First-principles data

a-SiO2 surface at a coverage of 4.1 OH/nm², band of the C-H stretch of CH bonded to two C and Hf (5 modes per cell) at the reacting site before the step O-H* + O-Hf(C5H5)(NMe2)2* → (O)2Hf(C5H5)(NMe2)* + HNMe2 (earlier: HfCp(NMe2)3 binds at O-H and loses NMe2 as HNMe2), 1.5 nm² cell by DFT-PBEsol (remark: such values missed their lab check in r2SCAN+rVV10; one small patch, and a learned potential made the glass) → harmonic wavenumber (intensity-weighted mean) 3151 cm-1
a free-standing (100) film of 6 cation layers cut from polar orthorhombic (Pca21) Hf0.5Zr0.5O2, polar axis c, Hf and Zr in alternate planes, at +1.5% biaxial strain, bare by HSE06 on r2SCAN+rVV10 geometries (remark: not checked against measurements; it may have no barrier to the lower form; only metastable) → surface energy (mean of both faces, relative to the equally strained crystal) 1.44 J/m², energy relative to the bulk monoclinic (P21/c) phase without strain 481.9 meV per cation, vacuum level at the polarization's positive face minus that at its negative face -0.17 eV
amorphous InGaO_x (In/Ga = 1/2), In atom (bonded to 5 O; to 6 O without the defect; 2.44 Å from the defect) at an O vacancy holding one H (charge +1; as H on metal; the missing O was bonded to 2 In and 1 Ga; nearest metals Ga at 1.9 Å, In at 2.2 Å, In at 2.4 Å, Ga at 3.0 Å and Ga at 3.4 Å) by DFT-r2SCAN (remark: such values missed their lab check, which had only other elements; a learned potential made the glass) → quadrupole coupling C_Q of ¹¹⁵In -115 MHz, field-gradient asymmetry η 0.12
wurtzite GaN co-doped with Li (2.08% of cation sites) and Ti (4.17% of cation sites), stress-free, one quasi-random Ga45Ti2LiN48 cell by DFT (LDA) (remark: the same calculation in HSE06 missed its lab check) → calculated band gap (counting any defect levels) 1.76 eV
alpha-Ga2O3, Sn substituting for Ga, charge +1, no free-carrier scattering, 1e20 defects/cm³ by PBEsol (partly with r2SCAN force constants) + T-matrix and Boltzmann transport (remark: the same calculation in r2SCAN missed its lab check on dopants that give free carriers; the defect's scattering is probably a little low) → mean phonon-defect scattering rate (1.5 THz) 0.28 ns⁻¹, mean phonon-defect scattering rate (2 THz) 1.0 ns⁻¹, mean phonon-defect scattering rate (3 THz) 11 ns⁻¹, mean phonon-defect scattering rate (4 THz) 37 ns⁻¹, mean phonon-defect scattering rate (6 THz) 24 ns⁻¹, mean phonon-defect scattering rate (8 THz) 67 ns⁻¹
gaseous SnCl3I⁺, doublet, cation of: trichloroiodotin by ωB97X-D3(BJ) → Hirshfeld spin population on the I atom 0.95
rutile SnO2 (P42/mnm), Hf on Sn's site, charge 0, atom: O with 2 Sn at 2.05 to 2.07 Å and 1 Hf at 2.08 Å, 2.1 Å from the defect by DFT-r2SCAN → Bader charge of O (ground state) -1.30 e, change in the Bader charge of O (from the perfect crystal) -0.01 e
8-layer 3R-WSe2 (AbA BcB CaC AbA BcB CaC AbA BcB), sites lettered from the bottom, anions in capitals by r2SCAN+rVV10 (remark: not checked against measurements) → mean electrostatic potential at layer 8's atoms minus layer 7's (from the bottom) -54.3 mV, electron transfer upward from layer 7 to layer 8 1.48 ×10¹² cm⁻²
step N2H4* + Cl* → NH2NH* + HCl* on Mo(110) with a preadsorbed Cl coverage of 8.9 nm⁻², 1.12 nm² cell by rev-vdW-DF2 (remark: not checked against measurements; the layer rearranges into a higher form than its reference, and a lower one may exist) → reaction energy (each species adsorbed separately) 0.13 eV
cyclo[C(CCHO)CCHCHCH]_ads → cyclo[C(CCO)CCHCHCH]_ads + H_ads at the rhodium (211) surface by harmonic transition-state theory on r2SCAN+rVV10//rev-vdW-DF2 (remark: the same calculation in rev-vdW-DF2 missed its lab check on barriers; the slab's lower magnetic state isn't used) → log10 of the forward rate constant in s⁻¹ (200 °C) 7.3, log10 of the forward rate constant in s⁻¹ (300 °C) 8.4, log10 of the forward rate constant in s⁻¹ (400 °C) 9.2, log10 of the backward rate constant in s⁻¹ (300 °C, per site at unit coverages) 5.9
low-density amorphous InGaZnO4 (5.24 g/cm³), O atom (bonded to 1 In, 1 Ga and 2 Zn; 3.48 Å from the defect) at interstitial H (charge +1; as a hydroxyl; nearest metals Ga at 2.5 Å, Ga at 2.6 Å, Zn at 2.6 Å, In at 2.7 Å and Ga at 2.9 Å) by HSE06 on r2SCAN geometries (remark: such values missed their lab check; a learned potential made the glass; the sign means little, as η is near 1) → quadrupole coupling C_Q of ¹⁷O 3.32 MHz
wurtzite AlN (P63mc), interstitial Au, in the lowest form on its migration path by DFT-PBEsol (remark: a rival form or path lies close; not checked against measurements) → relaxation volume (charge -1, Fermi level at the valence band top) 24.0 Å³, relaxation volume (charge -1, Fermi level at the conduction band bottom) 17.4 Å³
C (Fd-3m), complex formed by substitutional N and interstitial H, charge 0, atom: C with 1 H at 1.04 Å and 3 C at 1.49 Å, 1.0 Å from the defect by r2SCAN ΔSCF (remark: such values missed their lab check; it made C-H's shift too negative) → core-level C 1s binding-energy shift (relative to the perfect crystal) -2.25 eV
hydrogenated amorphous silicon nitride (SiN:H) with 20% H (modelled as Si44N62H26), reaction Si-H + HBr → Si-Br + H2 of one molecule with one Si-H bond, at one 1.48 Å bond picked for a low transition state, with the attacked Si bonded to H at 1.48, N at 1.74, N at 1.75 and N at 1.78 Å, and the leaving H to 1 Si, with the molecule beside it, before it reacts by r2SCAN+rVV10 (remark: the glass is a bond-switching model) → Bader charge of the attacked Si 2.97 e, Bader charge of the leaving H -0.66 e, Bader charge of the molecule's Br -0.29 e, Bader charge of the transferred H 0.23 e
ferroelectric orthorhombic HfO2, interstitial As by DFT-r2SCAN → distance from the As atom to its nearest neighbour, O (charge +5) 1.81 Å, distance from the As atom to its nearest neighbour, O (charge +3) 1.73 Å, distance from the As atom to its nearest neighbour, O (charge +1) 1.84 Å, distance from the As atom to its nearest neighbour, O (charge -1) 1.87 Å
slab of Pca2_1 HfO2(001) in contact on both sides with the Si face of short-circuited MoSi2(001) electrodes, 8 cation planes thick, tetragonal MoSi2 strained to fit the film, abrupt single-domain model, polarization counted from cubic fluorite by r2SCAN+rVV10 (remark: the same calculation in HSE06 missed its lab check) → electron barrier (interface that the polarization points away from) 1.91 eV, electron barrier (interface that the polarization points toward) 2.59 eV, hole barrier (interface that the polarization points away from) 3.12 eV, hole barrier (interface that the polarization points toward) 2.44 eV
InAs (F-43m), in tension along [100], other stresses relaxed by DFT-r2SCAN → lowest phonon frequency (over a small supercell's wavevectors without the translations, negative if imaginary, at 30% tensile strain) 1.04 THz
GaN (P63mc) with Te on 2.08% of the N sites (9.2×10²⁰ cm⁻³), periodic array of neutral dopants, at the undoped r2SCAN lattice, no spin-orbit coupling by TASK on r2SCAN geometries (remark: not checked against measurements) → Fermi level above the conduction band edge (undoped host with as many electrons in jellium) 1.161 eV
bond scission of adsorbed CH3CNC that gives CH2CNC* and H* on ruthenium (10-15) by harmonic transition-state theory on rev-vdW-DF2 (remark: this method missed its lab check on barriers) → log10 of the forward rate constant in s⁻¹ (200 °C) 8.1, log10 of the forward rate constant in s⁻¹ (300 °C) 8.8, log10 of the forward rate constant in s⁻¹ (400 °C) 9.3, log10 of the backward rate constant in s⁻¹ (300 °C, per site at unit coverages) 7.7
elementary step Ta(CH₃O)₅(ads) + H(ads) → Ta(CH₃O)₄(ads) + CH₃OH(ads) on the Si-terminated (101̄2) surface of TaSi₂ by optB88-vdW//rev-vdW-DF2 (remark: the same calculation in rev-vdW-DF2 missed its lab check; the saddle is only one stage's, and another may be higher; DFT didn't follow the whole path) → activation barrier from the separately adsorbed reactants 1.60 eV
near-interface Al dangling bond back-bonded to three N for Si3N4 on polar Al0.25Ga0.75N faces, 0.7 Å into the Al0.25Ga0.75N from interface 1, the metal face, (0001), of Al0.25Ga0.75N against Si3N4, total charge 0, reaction: among the atoms of Al-H + HF, a step that breaks Al-H and N-H and forms H-H by DFT-r2SCAN (remark: one path at one site in one model; a more direct path may be much lower; not checked against measurements) → energy of the transition state relative to the neutral passivated site alone and HF in the gas -0.66 eV
MgO (Fm-3m), Pt on Mg's site, neutral, 2 unpaired electrons, 1e20 defects/cm³ by HSE06 (partly with r2SCAN force constants) + T-matrix and Boltzmann transport (remark: the same calculation in r2SCAN missed its lab check; leaves out scattering by the defect's spin or reorientation) → mean phonon-defect scattering rate from the mass change alone (2 THz) 12 ns⁻¹, mean phonon-defect scattering rate from the mass change alone (3 THz) 550 ns⁻¹, mean phonon-defect scattering rate from the mass change alone (4 THz) 170 ns⁻¹, mean phonon-defect scattering rate from the mass change alone (6 THz) 46 ns⁻¹, mean phonon-defect scattering rate from the mass change alone (8 THz) 26 ns⁻¹, mean phonon-defect scattering rate from the mass change alone (12 THz) 22 ns⁻¹
Ge(100)-(2×1) slab fully Cl-capped at the dimers, one Cl per dimer atom, etch step (*Ge)2(*GeCl)GeCl + Cl(g) → (*Ge)2GeCl2 + *GeCl• (Cl• breaking the Ge-Ge dimer bond), 1.28 nm² cell by HSE06-D3(BJ)//r2SCAN+rVV10 (remark: not checked against measurements; without the halogen atom's spin-orbit coupling) → reaction energy (from the separated reactants to the product) -1.67 eV
amorphous La2Si2O7 network, reaction La-O + H2O → La-OH + H-O of one molecule with one La-O bond, at one 2.51 Å bond picked as typical, with the attacked La bonded to 7 O, and the leaving O to 1 Si and 2 La at angles of 97° and 136° to the bond by rev-vdW-DF2 on r2SCAN+rVV10 geometries (remark: barely checked against measurements; a learned potential made the glass; other bonds change too; probably about 0.2 eV too low, to judge by coupled cluster on molecules; the search is unsure in glasses with a metal) → transition-state energy (relative to the free gas and the empty glass) 0.43 eV, activation barrier (from the molecule's lowest state beside the bond) 0.60 eV
B/P co-doped amorphous silica (3 B and 2 P per 14 Si, Si28B6P4O75 supercell), reaction P-O + H2O → P-OH + H-O of one molecule with one P-O bond, at one 1.56 Å bond picked as typical, with the attacked P bonded to 4 O, and the leaving O to 1 P and 1 Si at an angle of 151° to the bond by transition-state theory on r2SCAN+rVV10 (remark: not checked against measurements; the glass is a bond-switching model; other bonds change too; may be several orders of magnitude too high; the highest of 2 saddles; the H passes by way of another atom; includes the molecule's move from another atom, where it may react more easily; a higher saddle may lie on the way; no tunnelling or back reaction) → log10 of the rate constant in s⁻¹ (once the molecule is beside the bond, 25 °C) -21.6
amorphous Si3N4 with 4.3 NH2 and 4.3 NH per nm², reaction [C5H7O2]* + MoOF4 → F* + [C5H7O2]MoOF3 at a full inhibitor layer of acetylacetone (enol) (bound by Hacac + NH2* → C5H7O2* + NH3; 3.4 per nm²), less one molecule per cell,, 1.16 nm² cell by HSE06-D3(BJ)//r2SCAN+rVV10 (remark: not checked against measurements; its edge-sharing tetrahedra may be unusually reactive; one patch of a glass that a learned potential made; the slab has a lower form) → reaction energy (from the separated reactants to the adsorbed products) -0.43 eV, reaction energy (from the separated reactants to the separated products) -0.57 eV
TiSi2 (Fddd), Ru migration by the interstitial mechanism, axes a < b < c by DFT-r2SCAN → Bader charge of Ru (in the lowest state) -2.10 e, magnetic moment of Ru (in the lowest state) 0.0 μB, relaxation volume (in the lowest state) 25.5 Å³, shortest Ru-Si distance (in the lowest state) 2.20 Å, shortest Ru-Ti distance (in the lowest state) 2.55 Å
sinoite (Si2N2O), B substituting for Si, charge -1 by DFT-r2SCAN (remark: such values missed their lab check; the frozen core may make Si's shifts 10 to 20% too large) → initial-state Si 2p binding-energy shift from the perfect crystal (one atom 2.8 Å from the defect's centre) -0.87 eV, initial-state Si 2p binding-energy shift from the perfect crystal (mean over 4 atoms 2.9 Å from the defect's centre) -0.83 eV, initial-state Si 2p binding-energy shift from the perfect crystal (one atom 3.0 Å from the defect's centre, the lower in value of 2 sorts there) -0.83 eV, initial-state Si 2p binding-energy shift from the perfect crystal (one atom 3.0 Å from the defect's centre, the higher in value of 2 sorts there) -0.71 eV
fluorinated hexagonal wurtzite (P6_3mc) ZnO(10-10) with 11.9 F/nm², reaction Zn(acac)2* → Zn vacancy + Zn(acac)2(g) at a top Zn atom (originally bonded to 4 F and 1 O), 1.34 nm² cell by r2SCAN+rVV10 (remark: not checked against measurements; crowded by its periodic images; the surface is metastable, as it has a lower form) → desorption energy of the etch product 3.07 eV
amorphous Ga-Zn oxide (Ga:Zn = 2:1), Zn atom (with a share of the trapped electrons; neighbours O at 1.94 and 2.04 Å; nearest metal Zn at 2.33 Å; 2.61 Å from the defect) at interstitial H (charge -1; as a hydroxyl; nearest metals Zn at 2.4 Å, Zn at 2.5 Å, Zn at 2.6 Å, Zn at 2.8 Å and Ga at 2.8 Å) by HSE06 on r2SCAN geometries (remark: such values missed their lab check; a learned potential made the glass; metals trap two of the electrons, and in HSE06 such forms are almost never as stable as charge +1; includes a lasting rearrangement of the glass) → quadrupole coupling C_Q of ⁶⁷Zn 42.8 MHz, field-gradient asymmetry η 0.60
Zn single atom on defective free-standing graphene with one C vacancy by r2SCAN+rVV10 (remark: not checked against measurements) → barrier to pass through the sheet from where it lands 1.63 eV
thermal ALD, film: NiSi, starting surface: NiSi(111), mixed Ni/Si termination, pulse sequence: Ni(CO)4, Si3H8, doses: 10 Pa for 2 s then 100 Pa for 10 s, with 5 s purges by a mean-field microkinetic model on r2SCAN+rVV10//rev-vdW-DF2 (worse than guessing on published processes) (remark: this model missed its lab check; growth from the precursor alone may be false; the model has no sink for the precursor's carbon, so any that stays limits growth; self-limited growth, off the film's composition) → net Ni growth per cycle (300 °C) 11 atoms/nm², net Si growth per cycle (300 °C) 22 atoms/nm²